DFT results

| crystal | space group | system | theory | remark | result | experiment |
|---|---|---|---|---|---|---|
| rhombohedral AlGaNP | No. 160 | - | AM05 | - | calculated bandgap 0.0 eV | - |
| MgZnO2 | Pmn21 | -1.6% uniaxial strain along [001] | DFT-PBE | - | volume per atom 12 Å^3/atom | - |
| tetragonal Al<sub>8</sub>Fe<sub>4</sub>Th | No. 139 | - | DFT (r2SCAN) | doubtful | modulus of rigidity (Hill average) 86.84 GPa; Young's modulus E in the Hill approximation 208.8 GPa; c<sub>11</sub> 273.1 GPa; c<sub>12</sub> 27.95 GPa; c<sub>13</sub> 44.22 GPa; c<sub>33</sub> 272.7 GPa | - |
| LaErPAs | R3m | +0.5% uniaxial strain along [0001] | DFT-PBE | - | cell parameter a 4.193 Å; cell length c 20.61 Å; crystallographic density D<sub>x</sub> 6.539 g/cm³; average nearest-neighbor distance 2.927 Å; minimum distance from P to its nearest neighbors 2.891 Å; longest P–X distance (X = first-shell neighbor) 2.989 Å | - |
| Ti2WAl5 | Pmm2 | -1% biaxial strain in the (001) plane | DFT-PBE | - | mean density of states in a window of roughly ±0.2 eV centred on E<sub>F</sub> 0.582 states/eV per atom | - |
| orthorhombic WTaO<sub>4</sub> | No. 65 | - | DFT-PBE | doubtful: it includes the strain energy of another functional's geometry | formation energy -2.3 eV/atom | - |
| monoclinic La<sub>2</sub>K<sub>2</sub>SiC<sub>3</sub>O<sub>12</sub> | No. 6 | +2.25% biaxial strain in the (001) plane | DFT-PBEsol | - | volume per atom 14 Å^3/atom | - |
| cubic Al<sub>2</sub>YLuO<sub>6</sub> | No. 225 | - | rev-vdW-DF2 | - | volume per atom 10 Å^3/atom | - |
| YRuBi | F-43m | - | SevenNet-0 (machine-learned potential) | without LO-TO splitting | maximum zone-center phonon frequency (no LO-TO splitting) 136 cm^-1 | - |
| wurtzite AlN | No. 186 | +1% uniaxial strain along [0001], other dimensions held | DFT-PBE | - | orientationally averaged effective hole mass (harmonic average) 0.663 m_0 | - |
| monoclinic AuLiI<sub>4</sub> | No. 14 | +1.5% biaxial strain in the (001) plane, other dimensions held | PBE+D3(BJ) | - | average nearest-neighbor distance 2.724 Å; minimum distance from Au to its nearest neighbors 2.668 Å; longest Au–X distance (X = first-shell neighbor) 2.693 Å | - |
| orthorhombic V<sub>2</sub>TiHfO<sub>8</sub> | No. 35 | -1.2% uniaxial strain along [100] | DFT-PBE | - | longest V–X distance (X = first-shell neighbor) 2.147 Å; mean ε<sub>trans</sub> 0.390 % | - |
| tetragonal Al<sub>3</sub>As<sub>2</sub>Sb | No. 119 | -2% biaxial strain in the (001) plane | DFT-PBE | - | lattice strain perpendicular to the (001) planes 1.869 % | - |
| orthorhombic TaLaO<sub>4</sub> | - | +3.6% biaxial strain in the (001) plane | PET-OMAD-S+D3(BJ) (machine-learned potential) | - | ΔE vs. the undeformed cell 26.33 meV/atom; half-trace of the in-plane stress tensor (compression negative) 7.715 GPa | - |
| zincblende GaN | - | +0.75% uniaxial strain along [111] | GW (G0W0 from LDA) | - | calculated bandgap 2.7 eV | unstrained GaN (cubic, F-43m): band gap = 3.3 eV |
| tetragonal WHg<sub>2</sub>O<sub>4</sub> | No. 139 | - | DFT-PBE | - | crystallographic density D<sub>x</sub> 9.818 g/cm³; average nearest-neighbor distance 2.146 Å; cell parameter a 3.814 Å; cell length c 15.09 Å; mean W-site bond distance (CN = 4) 1.907 Å | - |